compound; system; functional; remark; E_B(Ga 2p3/2) (adsorbate-free surface E_vac = 0, calibrated to one experimental line) [eV]
(10-10)-oriented GaN whose outermost Ga atoms each carry one NH2 and whose outermost N atoms each carry one H; "surface Ga atom (bonded to 3 N, and to O of the adsorbate; 1.9 Å below the adsorbate-free surface's top heavy atom) beside reacted O3 (split into H2NO (with NH2 from the slab, with no bond to the surface) and O2 (on Ga)), coverage 1.01 × 10¹⁴ cm⁻²"; HSE06 ΔSCF on r²SCAN+rVV10 geometries; "its lab check passed, but had no case like this; its calibration, in a metal, may not carry over; other products may be lower"; 1121.30
amorphous InGaZnO4 surface at a coverage of 6.9 OH per nm²; "surface Ga atom (bonded to 3 O, and to N of the adsorbate; 1.1 Å below the adsorbate-free surface's top heavy atom) beside the adsorbed product of the step O-H* + O-Hf(NMe2)3* → (O)2Hf(NMe2)2* + HNMe2 (earlier: Hf(NMe2)4 binds at O-H and loses NMe2 as HNMe2), coverage 0.86 × 10¹⁴ cm⁻²"; HSE06 ΔSCF on r²SCAN+rVV10 geometries; "its lab check passed, but had no case like this; one small patch, and a learned potential made the glass; the surface is metastable, as it has a lower form; its calibration, in a metal, may not carry over; the product may have lower forms"; 1122.22